PBEsol+D3(BJ) gives an ultrathin sheet of gallium mononitride a valence band maximum below the vacuum level of 5.39 eV.
GGA-PBEsol gives an ultrathin sheet of moly disulfide a valence band maximum below the vacuum level of 5.97 eV.
GGA-PBEsol gives an ultrathin sheet of tungsten(IV) sulfide (+1.6% uniaxial strain in its plane, at right angles to a shortest lattice vector) a valence band maximum below the vacuum level of 5.76 eV.
HSE06@PBE predicts that an ultrathin sheet of CdSn₃O₄ (-2% uniaxial strain in its plane, at right angles to a shortest lattice vector) (remark: doubtful) has a valence band maximum below the vacuum level of 5.08 eV.
WC predicts that a sheet of InGaTe2 (remark: doubtful) has a valence band maximum below the vacuum level of 5.40 eV.
HSE predicts that an ultrathin sheet of stannous iodide has a valence band maximum below the vacuum level of 6.22 eV.
HSE06+D3(BJ) predicts that a sheet of Hf3TiS8 (-1% biaxial strain in its plane) has a valence band maximum below the vacuum level of 6.64 eV.
GGA-PBE gives an ultrathin sheet of PbSnBr₄ a valence band maximum below the vacuum level of 6.54 eV.
MS2 gives an ultrathin sheet of Pb₂SSe (remark: doubtful) a valence band maximum below the vacuum level of 4.45 eV.
HSE06@PBE gives an ultrathin sheet of Mo₃S₅Te (+1% biaxial strain in its plane) (remark: doubtful) a valence band maximum below the vacuum level of 5.39 eV.
LAK predicts that an ultrathin sheet of WMoSe₄ (+1.2% uniaxial strain in its plane, at right angles to a shortest lattice vector) has a valence band maximum below the vacuum level of 5.37 eV.
GGA-PBE gives an ultrathin sheet of stannous selenide a valence band maximum below the vacuum level of 4.38 eV.